DFT results

[DFT (r2SCAN)] Li1 Pt1 Sc1 Zn1 (space group F-43m): formation energy from the elements = -0.7 eV per atom